r2SCAN meta-GGA gives Ta impurity at the Σ5 (310)[001] symmetric tilt grain boundary in face-centered cubic Ir (lowest-energy site, one solute atom per 0.94 nm²) a distance from the Ta solute to the nearest Ir atom of 2.64 Å, a Q_Bader(Ta solute) of 1.79 e and a V_Vor(Ta solute) of 14.3 Å^3.